DFT results

Fe₄NiAl₈ (space group No. 139) | r2SCAN | net magnetic moment: 0.00 μB per atom
sodium orthothiosilicate (space group No. 114) | r2SCAN+rVV10 | net magnetic moment: 0.00 μB per atom
PbZrF₈ (space group No. 7) | r2SCAN+rVV10 | net magnetic moment: 0.00 μB per atom
Cu₂Cd(CN)₄ (space group No. 12) | r2SCAN | net magnetic moment: 0.00 μB per atom
BaCu₂As₂ (space group No. 139) | PBE | net magnetic moment: 0.00 μB per atom
LiHfCuP₂ (space group No. 156) | r2SCAN | net magnetic moment: 0.00 μB per atom
double perovskite Ba₂CaTeO₆ | PBE | net magnetic moment: 0.00 μB per atom
KNiBr₃ (space group No. 140) | r2SCAN+rVV10 | net magnetic moment: 0.00 μB per atom
K2PdBr2F2 (space group Cmmm) | r2SCAN+rVV10 | net magnetic moment: 0.00 μB per atom
Ni₅TiO₂F₁₀ (space group No. 113) | r2SCAN+U | net magnetic moment: 0.00 μB per atom
Cd₆RhCl₃ (space group No. 167) | r2SCAN+rVV10 | net magnetic moment: 0.00 μB per atom
KSbF6 (space group Fm-3m) | PBE | net magnetic moment: 0.00 μB per atom
NaMgBi (space group F-43m) | r2SCAN | net magnetic moment: 0.00 μB per atom
CoReO₄ (space group No. 65) | r2SCAN+U | net magnetic moment: 0.00 μB per atom
CsCo₂F₇ (space group No. 51) | r2SCAN+U | net magnetic moment: 0.00 μB per atom
GdAl₃ (space group No. 221) | r2SCAN | net magnetic moment: 0.00 μB per atom
Li₂MnFeO₄ (space group No. 113) | r2SCAN+U | net magnetic moment: 0.12 μB per atom
Li₂FeGeO₄ (space group No. 31) | r2SCAN+U | net magnetic moment: 0.00 μB per atom
Ti3WC4 (space group Pm-3m) | r2SCAN | net magnetic moment: 0.00 μB per atom
Sr₂ThF₈ (space group No. 139) | PBE0 | net magnetic moment: 0.00 μB per atom
TiPt₈ (space group No. 139) | PBE | net magnetic moment: 0.00 μB per atom
chalcopyrite zinc germanium arsenide | rev-vdW-DF2 | net magnetic moment: 0.00 μB per atom
Ag₂BiTeI₃ (space group No. 8) | r2SCAN+rVV10 | net magnetic moment: 0.00 μB per atom
Cs₃MnO₂(SeO₃) (space group No. 2) | r2SCAN+U | net magnetic moment: 0.00 μB per atom